* wurtzite GaN (space group P6₃mc), As–P defect pair (AsN–PN), charge +1, spin 1/2, about C1 symmetry, nucleus: Ga with 3 N at 1.92 Å and 1 As at 2.35 Å, 2.35 Å from the atom with the most spin: PBEsol on HSE06 geometries (remark: the isotropic part lacks core polarization) isotropic ⁶⁹Ga hyperfine coupling a 82.5 MHz, axial ⁶⁹Ga hyperfine coupling b (A∥ = a + 2b) 25.1 MHz
* beta-Ga₂O₃, Li–N defect pair (LiGa–NO), charge +1, spin 1, on the Ga site with 4 O at a mean 1.84 Å and the O site with 3 Ga at a mean 1.91 Å, about C1 symmetry, nucleus: Ga with 4 O at 1.80 to 1.99 Å, 2.74 Å from the atom with the most spin: PBEsol on HSE06 geometries (remark: the isotropic part lacks core polarization) isotropic ⁶⁹Ga hyperfine coupling a 85.0 MHz, axial ⁶⁹Ga hyperfine coupling b (A∥ = a + 2b) 8.16 MHz
* zinc-blende GaAs (space group F-43m), W at the Ga position (WGa), charge 0, spin 1/2, about D2d symmetry, nucleus: Ga with 4 As at 2.45 to 2.47 Å, 4.02 Å from the atom with the most spin, mean of 8 alike: r2SCAN on HSE06 geometries (remark: the ground state is unsure; the isotropic part lacks core polarization; in a test radical the isotropic part was over 25% off the all-electron value) isotropic ⁶⁹Ga hyperfine coupling a 8.96 MHz, axial ⁶⁹Ga hyperfine coupling b (A∥ = a + 2b) 1.72 MHz